According to LAK on r2SCAN geometries, F-43m AlAs containing 6.8×10²⁰ cm⁻³ of Ge_As defects (3.12% of As sites) (periodically doped with neutral impurities, r2SCAN cell parameters from before doping, excluding SOC) (remark: not checked against measurements) has a hole Fermi energy measured down from the top of the valence band of 0.112 eV and a height of the conduction-band minimum (CBM) above the Fermi energy of 2.123 eV.
According to r2SCAN molecular dynamics, one impact of a neutral 35 eV Ar atom on clean Ru(0001) surface (impact along the surface normal, target point offset 0.1 Å from the highest Ru, initial lateral distances 0.10 Å to top Ru and 1.48 Å to subsurface Ru (2.0 Å deep), substrate temperature 0 K, depths referenced to the highest host atom, positive inward) (remark: one trajectory, not a mean) has a ΔPE at 1 fs of -0.03 eV, a ΔPE at 6 fs of -0.04 eV, a ΔPE at 11 fs of 0.08 eV, a ΔPE at 16 fs of 1.12 eV, a ΔPE at 21.4 fs of 13.88 eV and a ΔPE at 25.1 fs of 25.88 eV.
According to PBEsol on HSE06 geometries, Al on Si's site next to Al on Si's site in Si2N2O [Cmc21] (charge -1, spin 1/2, about C1 symmetry, nucleus: Si with 1 O at 1.62 Å and 3 N at 1.71 to 1.73 Å, 1.73 Å from the atom with the most spin) has an atomic spin population (Voronoi partitioning) of 0.005 electrons.
At the LAK ΔSCF on r2SCAN geometries level, a Hf atom (bonded to 6 O at 2.03 to 2.17 Å; 2.0 Å from the defect's centre; 2.8 Å into the monoclinic HfO2(010) from the electrode's outer plane) at an O vacancy (1.8 Å into the monoclinic HfO2(010) from the electrode's outer plane) in a stack of monoclinic-phase HfO2(010) capacitor with W(110) electrodes and 5.6 excess O atoms per nm² (remark: atoms' shifts narrowly missed their lab check; one small model of the interface; a final state screened by an electron from the metal, up to 1 eV under the poorly screened one; the shift's zero is unsure by a few tenths of an eV; the frozen core made Hf's shifts 21% too large in test molecules) shows a Hf 4f CLS vs. the average BE 3–5.5 Å from the metal in defect-free m-HfO2(010) of -0.82 eV.